Calculated properties

| crystal | space group | system | method | theoretical band gap E$_g$ [eV] | experiment |
|---|---|---|---|---|---|
| Rh8CuAu | P4/m | - | r²SCAN | 0.00 | - |
| Cd1 Hg2 In3 Sb3 Se3 | Cm | fixed CdHg$_2$In$_3$Sb$_3$S$_3$ cell | r2SCAN+rVV10 | 0.00 | - |
| RhPdZnAl | P4mm | -1.5% uniaxial strain along [110] | HSE06 | 0.00 | - |
| Li3Sb | Fm-3m | - | r²SCAN | 1.15 | band gap = 1.25 eV (β) |